Simulation summary

formula & symmetry & case & method & remark & result \\
\hline
aqueous-phase reaction of HF$_{2}$⁻ with SiH(OH)$_{2}$-SiH$_{3}$ (Si cluster model) that breaks the Si-Si bond & - & associative attack at 1 molar etchant, with 3 more water molecules included explicitly & LC-ωPBE-D3(BJ)/SMD//B3LYP-D4 & this method missed its lab check; the change with temperature is unreliable & lg(k/s⁻¹) per bond from Eyring theory at 80 °C and c(etchant) = 1 mol/L 0.0 \\
gaseous TaI & - & name: tantalum monoiodide & PBE0-D3(BJ)//ωB97X-D3(BJ) & not checked against measurements; includes a large, rough spin-orbit shift; a ground state's spin is unsure; not a one-electron transition, so may not be a spectrum's first strong band; probably a little low, as the bonds to iodine come out too short & vertical electron affinity 1.47 eV \\
the aqueous cleavage of the Si-O bond of Si(OH)F2-OSi(OH)3 (a cluster model of SiO2) by HF & - & 3 further explicit waters, etchant at 1 mol/L, an alternative to the lowest path found, associative path & ωB97M-V/SMD//B3LYP-D4 & this method missed its lab check & Gibbs free energy of activation ΔG‡ at 25 °C for the greatest climb from the reactants or any previously reached minimum 37.2 kJ mol⁻¹ \\
gas-phase dissociative electron attachment e⁻ + SeCl(OMe) → SeCl + OCH3⁻ & - & - & ωB97M-V//ωB97X-D3(BJ) & not checked against measurements & thermodynamic threshold (T = 0 K) 0.79 eV \\
bare ruthenium(0001) & - & (cyclopentadienyl)trimethoxohafnium adsorbed, cell footprint 1.01 nm² & r2SCAN+rVV10 & - & change in the surface-normal dipole moment per cell on adsorption, positive if its positive end is on the vacuum side 0.73 e Å; adsorption-induced work function change -1.32 eV; ΔE$_{ZPE}$ of adsorption 0.04 eV; adsorption entropy from harmonic vibrational frequencies at 250 °C and 1 bar -288 J/(mol K) \\
breakdown of CCHCHCCHC* into CCHCHC* and CHC* on an Rh(111) surface carrying a preadsorbed I layer of 3.0 atoms per nm² & - & 1.01 nm² of surface per periodic cell & RPBE//rev-vdW-DF2 & not checked against measurements & reaction energy relative to isolated adsorbed species, without coadsorbate interactions 0.26 eV \\
Ta$_{2}$N & P$\bar{3}$m1, No. 164 & randomly distributed Al_Ta substitutional defects, Ta-site fraction 5%, overall site fraction 3.0/100 & DFT (PBEsol) & - & smallest nearest-neighbour separation between aluminum atoms 2.77 Å; minimum interatomic distance r$_{min}$ for Al-N pairs 2.11 Å; minimum interatomic distance r$_{min}$ for Al-Ta pairs 2.81 Å; smallest nearest-neighbour separation between nitrogen atoms 2.83 Å; minimum interatomic distance r$_{min}$ for N-Ta pairs 2.12 Å; smallest nearest-neighbour separation between tantalum atoms 2.90 Å \\
gaseous Zr(MeCp)(OMe)⁺ & - & doublet, cation of: methoxo(methylcyclopentadienyl)zirconium & ωB97X-D3(BJ) & - & stockholder (Hirshfeld) charge on Zr 0.92 e; q$_{Hirshfeld}$(MeCp) 0.20 e; methoxy group Hirshfeld charge q(OMe) -0.12 e; Hirshfeld atomic spin population of zirconium 0.88; Hirshfeld spin population on the MeCp ligand 0.12; integrated spin density on the MeO moiety (Hirshfeld partitioning) 0.00 \\
SiHMe3 adsorbed on Si(100)-(2×1), with one H on each dimer atom & - & coverage 0.85 per nm², intact & r2SCAN+rVV10 & - & surface deformation energy 0.00 eV; deformation energy of the adsorbate 0.00 eV; interaction term of the adsorption energy, with adsorbate and surface in their deformed geometries -0.30 eV; non-local van der Waals contribution to the adsorption energy -0.23 eV \\
Ge & Fd$\bar{3}$m, No. 227 & uniaxial deformation normal to the (111) planes, Poisson effect suppressed & DFT (r2SCAN) & - & minimum eigenvalue of the acoustic tensor at 15% tensile strain 19.6 GPa \\
a-SiO$_{2}$ (4.1 OH/nm²) & - & reaction O-H* + MoO2Cl2 → O-MoO2Cl* + HCl at a full inhibitor layer of (diethylamino)trimethylsilane (bound by SiMe3(NEt2) + H* → SiC3H9* + C4H11N; 2.8 per nm²), cell footprint 1.45 nm² & ωB97M-V//r2SCAN+rVV10 & not checked against measurements; one patch of a glass that a learned potential made; the slab has a lower form & E$_{TS}$ − E(separated reactants) 0.68 eV; activation energy from the adsorbed state 1.21 eV; reaction energy before product desorption, relative to the separated reactants -0.06 eV; reaction energy from the separated reactants to the separated products 0.13 eV \\
amorphous indium gallium zinc oxide with an atomic ratio of In:Ga:Zn = 1:1:2 & - & O atom (bonded to 2 Ga and 1 Zn; 2.59 Å from the defect) at interstitial H (charge -1; as H on metal; nearest metals Ga at 1.6 Å, Ga at 2.4 Å, In at 2.4 Å, Zn at 2.5 Å and Zn at 3.2 Å) & DFT (r2SCAN) & not checked against measurements; a learned potential made the glass; usually not the lowest form at this charge; without the cell's charged background, about 0.2 eV higher per unit of positive charge; with the core hole its sign may differ & O 1s BE shift (initial state only) vs. mean O BE of the defect-free film 0.43 eV; initial-state chemical shift of the O 1s XPS binding energy from the same atom's defect-free value 0.17 eV \\
gas-phase dissociative ionization e⁻ + Ru(allyl)I → RuI + allyl⁺ + 2 e⁻ & - & - & B2GP-PLYP-D3(BJ)//ωB97X-D3(BJ) & not checked against measurements & thermodynamic threshold (T = 0 K) 11.25 eV \\
metal-ferroelectric-metal stack of (001)-oriented P4mm BaTiO$_{3}$ and Pt(001) electrodes at zero bias & - & 16 cation planes thick, ending in TiO2 below and BaO above, fcc Pt strained to fit the film, abrupt single-domain model, polarized toward the top interface, at the interface that the polarization points toward & r2SCAN+rVV10 & not checked against measurements & interplanar distance from the film's interfacial cation layer to the nearest electrode plane 3.14 Å; buckling of the first electrode layer 0.06 Å; net Bader charge on the half of the electrode adjacent to the interface -1.78 e/nm²; avg. Bader charge, outermost film O -1.22 e; maximum vertical offset Δz of the film's O from its outermost cations (positive toward the electrode) -0.19 Å \\
amorphous indium gallium zinc oxide with an atomic ratio of In:Ga:Zn = 3:1:2 & - & O atom (bonded to 2 In and 1 Zn at 1.96 to 2.22 Å), melt-quench model no. 6, without defects & DFT (r2SCAN) & such values missed their lab check; a learned potential made the glass; the sign means little, as η is near 1 & ¹⁷O C_Q 4.48 MHz; η$_{Q}$ 0.99 \\
formation of MoNCl$_{3}$* and Cl* from MoNCl$_{4}$* on the Mo/N-terminated β-Mo$_{2}$N(001) slab & - & - & RPBE//rev-vdW-DF2 & - & activation barrier relative to the adsorbed reactant 1.19 eV \\
amorphous In-Ga-Zn oxide (In:Ga:Zn = 3:1:1) & - & O atom (neighbours Zn at 2.00 Å (which has 4 O), In at 2.10 Å (5 O), In at 2.16 Å (6 O), In at 2.53 Å (6 O)), defect-free, quenched sample 4, 1 eV broadening, energy scale calibrated to ZnO's measured peak & r2SCAN with half a core hole & such values missed their lab check; a learned potential made the glass & rising-edge energy at 0.25 Mb in the O K-edge absorption spectrum 531.39 eV; O K-edge XAS intensity-weighted average energy (IWAE, 528–548 eV) 538.28 eV; photon energy of the 1st of 3 absorption maxima at the oxygen K edge 533.7 eV; O K-edge photoabsorption peak location (no. 2 of 3) 536.3 eV; hν at O K-edge XAS peak 3 of 3 541.8 eV \\
the gas-phase dissociative electron attachment e⁻ + WBr6 → WBr5 + Br⁻ & - & - & r2SCAN-D4//ωB97X-D3(BJ) & not checked against measurements & thermodynamic threshold (T = 0 K) -1.62 eV \\
Ga on the Al site at the 180° domain boundary on the (10$\bar{1}$0) plane in wurtzite AlN & - & zigzag IDB* wall, defect charge q = 0, A$_{wall}$ = 185 Å² per defect & LDA on r2SCAN+rVV10 geometries & not checked against measurements & defect–domain-wall binding energy (positive = attractive) 0.001 eV; magnitude of ΔE between the domains on either side of the wall 0.000 eV \\
the reaction CHCC(O)CCHCHC* → CCHCHCC(C)O* + CH* on Ir(111) & - & - & rev-vdW-DF2 & not checked against measurements & reaction energy relative to isolated adsorbed species, without coadsorbate interactions -0.26 eV \\
the gas-phase reaction In(OH)3 → In(OH)2 + OH & - & - & CCSD(T)//PBE0-D3(BJ) & not checked against measurements & bond dissociation enthalpy, ΔH_298 349.4 kJ mol⁻¹ \\
strontium-doped Hf$_{0.5}$Zr$_{0.5}$O$_{2}$ in the polar Pca2_1 phase, Sr on 6.25% of cation sites with compensating V_O on 3.12% of O sites & - & (111) film, -2% biaxial strain, one Hf$_{15}$Zr$_{15}$Sr$_{2}$O$_{62}$ SQS & DFT (r2SCAN) & not checked against measurements & ε$_{r}$^S (static, mean) 24.5; ε$_{⊥}$ (static, normal to the film plane, fixed strain) 27.1; ⟨ε$_{∞}$⟩ 4.75; static dielectric constant along the long a axis at fixed strain 20.6; ε$_{22}$(0), electronic plus ionic, at fixed strain 23.6; static dielectric constant along the polar c axis at fixed strain 29.2 \\
charge-compensated Y-doped tetragonal ZrO$_{2}$ (P42/nmc) with Y on 6.25% of cation sites and vacancies on 1.56% of O sites & - & film constrained in plane to the (111) net of the polar phase, biaxially strained by +2%, own lowest-energy orientation, alloy modeled by one Zr$_{30}$Y$_{2}$O$_{63}$ SQS & r2SCAN+rVV10 & this method missed its lab check; the tetragonal cell is distorted, and is tetragonal only on average; functionals disagree widely & ε$_{r}$^S (static, mean) 37.3; clamped static out-of-plane κ for a fourfold axis about 55° to the film normal 27.4; ε$_{min}$^S (static, smallest principal value) 20.3; intermediate principal value of the clamped static dielectric tensor 33.4; largest principal static dielectric constant at fixed strain 58.1 \\
bare copper(111) & - & reaction Hf(NEtMe)4 → Hf(NEtMe)3* + NEtMe* (Hf(NEtMe)4 = tetrakis(ethylmethylamido)hafnium) at a full inhibitor layer of butanethiol (bound by BuSH → C4H9S* + ½ H2; 6.1 per nm²), cell footprint 1.48 nm² & r2SCAN+rVV10 & not checked against measurements; a higher saddle may lie on the way; a surface atom is drawn up, over an unknown barrier; from a constrained structure, not a true saddle; includes a rearrangement of the surface; the top may be a constrained point on the way into the layer & E$_{TS}$ − E(separated reactants) 2.61 eV; shift of the transition-state energy by the inhibitor, inhibited less uninhibited surface, each at its best site 4.12 eV \\